Simulation summary

La3 Tb1 (I4/mmm); r2SCAN meta-GGA; bulk modulus 26 GPa